Simulation summary

crystal	symmetry	theory	result
Ge1 Ir1 La1 N1	P4/nmm, #129	DFT-r2SCAN	electrons per atom (filled shells, Ge 4s) 1.2; band centre from the Fermi level (filled shells, Ge 4s) -9.73 eV; electrons per atom (filled shells, Ge 4p) 2.4; band centre from the Fermi level (filled shells, Ge 4p) -4.51 eV; electrons per atom (filled shells, N 2p) 4.0; band centre from the Fermi level (filled shells, N 2p) -3.43 eV
In1 Ni1 Y1	Pnma, #62	DFT-r2SCAN	electrons per atom (filled shells, In 5p) 2.4; band centre from the Fermi level (filled shells, In 5p) -2.59 eV